rhombohedral dibismuth tritelluride (R-3m), Mo substituting for Bi
functional: r2SCAN+rVV10
distance from the Mo atom to its nearest neighbour, Te (charge 0): 2.84 Å
displacement of the Mo atom from the lattice site (charge 0): 0.24 Å